First-principles data

At the LAK on r²SCAN geometries level, an O atom (bonded to 2 In and 2 Zn; 3.19 Å from the defect) at interstitial H (charge +1; as a hydroxyl; nearest metals In at 2.3 Å, Zn at 2.5 Å, In at 2.6 Å, In at 2.6 Å and In at 2.9 Å) in a-InZnO (In:Zn = 1:1) (remark: such values missed their lab check; a learned potential made the glass) shows a ¹⁷O C_Q of 1.04 MHz. At the HISS level, a V_Si-B_Si pair in 4H-SiC (h-site Si next to h-site Si, N↑ − N↓ equivalent to 2 μB with defect charge -1 and 3 μB with defect charge -2, not the ground-state form but a metastable one at charge -1) (remark: may be a broken-symmetry spin state; the spin is unsure; the pair isn't bound at some charges; such barriers missed their lab check, and real ones can be far lower) shows a height of the crossing point above the initial-state minimum in the configuration coordinate diagram, electron capture at q = -1 of 1.64 eV and a Marcus-theory energy barrier to electron capture, initial charge -1 of 1.33 eV.